Computed values

| Compound | Symmetry | Case | Method | Result |
|---|---|---|---|---|
| SnGeTe₂ | C2 | - | HSE06 | calculated max. energy gap near EF 0.426 eV; calculated E_gap (HOMO-LUMO) 0.426 eV |
| CaPdAgSi₂ | I4̄m2 | (100)-oriented surface, 4.2 Å thick film | PBEsol | WF 3.79 eV |
| SrCa₃Sn₂O₈ | Amm2 | - | SevenNet-l3i5 (machine-learned potential) | ΔHf -2.34 eV/atom |
| Sc₄PdIn₃ | P4/mmm | - | r2SCAN | unit-cell parameter a 3.309 angstrom; c-axis lattice parameter 15.54 angstrom |